First-principles data

ωB97M-V//ωB97X-D3(BJ) predicts that gaseous ScCl (name: scandium monochloride) (remark: a ground state's spin is unsure; spin-contaminated; not a one-electron transition, so may not be a spectrum's first strong band) has a Sc 4s share of the orbital emptied by vertical ionization of 64 %, a Sc 3d share of the orbital emptied by vertical ionization of 24 %, a share of the orbital emptied by vertical ionization that lies outside the free atoms' occupied shells of 12 % and a root-mean-square radius of the orbital emptied by vertical ionization of 1.8 Å.

ωB97M-V//ωB97X-D3(BJ) predicts that gaseous ScF2 (name: scandium difluoride) has a Sc 4s share of the orbital emptied by vertical ionization of 59 %, a Sc 3d share of the orbital emptied by vertical ionization of 25 %, a share of the orbital emptied by vertical ionization that lies outside the free atoms' occupied shells of 15 % and a root-mean-square radius of the orbital emptied by vertical ionization of 1.8 Å.